Simulation summary

With DFT (r2SCAN), we obtain for Ir3La2RhSi4 [P-4m2] a real part of the dielectric function at 633 nm of -0.55 and an imaginary relative permittivity (2nk) at 633 nm of 15.